Simulation summary

r2SCAN meta-GGA predicts that B2GaO6Sc (space group R-3) has a magnetic moment per atom of 0.0 μB per atom.
r²SCAN+rVV10 predicts that Be2CrHO4 (space group P-3m1) has a V/N of 8 Å^3/atom.
r2SCAN meta-GGA predicts that LiBa2AlSi2 (space group Pmm2) has a V/N of 28 Å^3/atom.
r²SCAN+U gives Mn5O15Pb2Sr3 (space group R-3m) a crystallographic density D_x of 6.78 g/cm^3 and a signed distance to the hull of all other phases (positive above) of 41 meV atom⁻¹.
r2SCAN meta-GGA predicts that Ga2LiNaTe4 (space group I-4) has a calculated bandgap of 2.0 eV.
r2SCAN meta-GGA gives RbBiClF6 (space group Pm) a V/N of 25 Å^3/atom.
r2SCAN meta-GGA predicts that lead orthoarsenate (space group R-3m) has a crystallographic density D_x of 7.92 g/cm^3, a signed distance to the hull of all other phases (positive above) of 22 meV atom⁻¹ and an energy of cohesion of 4.27 eV/atom. In experiments on Pb3(AsO4)2 (phase not stated), the density is 7.8 g/cm³ (given as specific gravity).
r2SCAN meta-GGA gives As3Fe5Mg (space group P4/nmm) a crystallographic density D_x of 6.64 g/cm^3, a signed distance to the hull of all other phases (positive above) of 72 meV atom⁻¹, an energy of cohesion of 3.87 eV/atom and a density of states at the Fermi level of 0.50 per eV per atom.
HSE06 hybrid DFT gives AlCuLi4Se4 (space group I-42m) a magnetic moment per atom of 0.0 μB per atom.
r2SCAN meta-GGA gives AcIn3 (space group P63/mmc) a V/N of 29 Å^3/atom.
PBE0 predicts that rubidium hexafluorozirconate (space group P-3m1) has a formation energy from the elements of -3.6 eV/atom.
r2SCAN meta-GGA gives AgCuMn2PbTe4 (space group Cmc21) a formation energy from the elements of -0.3 eV/atom.
r²SCAN+rVV10 gives Al3C3Sc (space group P63/mmc) a crystallographic density D_x of 3.33 g/cm^3, a signed distance to the hull of all other phases (positive above) of -84 meV atom⁻¹ and an energy of cohesion of 6.02 eV/atom.
HSEsol predicts that CdGeNa2Se4 (space group I-4) has a calculated bandgap of 2.5 eV.
r²SCAN+rVV10 predicts that alpha-titanium nitride iodide has a crystallographic density D_x of 5.02 g/cm^3 and an energy of cohesion of 5.11 eV/atom.
r²SCAN+rVV10 predicts that Bi2O7Se2Th3 (space group P-3m1) has a crystallographic density D_x of 9.18 g/cm^3, a signed distance to the hull of all other phases (positive above) of 25 meV atom⁻¹ and an energy of cohesion of 6.52 eV/atom.
r²SCAN+rVV10 gives Nb7SeZr2 (space group P4/mmm) a crystallographic density D_x of 8.20 g/cm^3, a signed distance to the hull of all other phases (positive above) of 103 meV atom⁻¹, an energy of cohesion of 6.43 eV/atom and a density of states at the Fermi level of 0.95 per eV per atom.
r2SCAN meta-GGA gives N3NbZr (space group R-3) a r2SCAN high-frequency relative permittivity of 11.21.
DFT (PBEsol) predicts that PTiW (space group Pnma) (remark: metallic, and in good metals electrons carry most of the heat) has a Debye-averaged speed of sound of 3.50 km/s, a maximum speed of sound in any direction of 6.40 km/s, a lowest elastic wave velocity along any direction of 2.51 km/s, a polycrystalline acoustic impedance of 61.1 MRayl and a minimum lattice thermal conductivity at 300 K (Cahill model) of 1.01 W/(m·K).
r²SCAN+rVV10 gives CsCuS (space group Cmcm) a magnetic moment per atom of 0.0 μB per atom.
r²SCAN+U+rVV10 gives CdI2-type cobaltous bromide a largest site-resolved magnetic moment of 2.66 Bohr magnetons, a volume magnetization μ_0M of 0.00 T and a min(E_non-FM) − E_FM of -2 meV per magnetic atom. When it is measured, the ordered moment is 2.8 μB (hexagonal, for Co, neutron diffraction).
r²SCAN+U gives Ba2CoKO4 (space group C2/c) a V/N of 19 Å^3/atom.
DFT (PBE) predicts that NiSc2Si (space group Pmn21) has a magnetic moment per atom of 0.0 μB per atom.
DFT (PBE) gives Heusler AlPt2Sc a crystallographic density D_x of 11.74 g/cm^3, a signed distance to the hull of all other phases (positive above) of 18 meV atom⁻¹, an energy of cohesion of 5.77 eV/atom and a density of states at the Fermi level of 0.46 per eV per atom.
HSE06 hybrid DFT gives Tc2TeZr (space group Fm-3m) a calculated bandgap of 0.0 eV.
r²SCAN+rVV10 predicts that B4CrDy (space group Pbam) has a V/N of 10 Å^3/atom.
HSE06 hybrid DFT gives LiSrSF (space group P4/nmm) a formation energy from the elements of -2.7 eV/atom.
r²SCAN+rVV10 predicts that CrO4Ti (space group Cmmm) has a magnetic moment per atom of 0.3 μB per atom.
r2SCAN meta-GGA predicts that CeO6PaSc (space group Imm2) (spin-restricted) has a formation energy from the elements of -3.8 eV/atom.
HSE06 hybrid DFT predicts that AgNa3O2 (space group Ibam) has a formation energy from the elements of -1.0 eV/atom.
r2SCAN meta-GGA gives AgAuLa (space group Pnma) a formation energy from the elements of -0.6 eV/atom.
r2SCAN meta-GGA gives NpS2Sr (space group R-3m) a V/N of 25 Å^3/atom.